Si3PH (P3m1)
functional: r2SCAN+rVV10
barrier to sliding: 1.52 meV/Å²
barrier to sliding, at the harder gap if there are two: 1.52 meV/Å²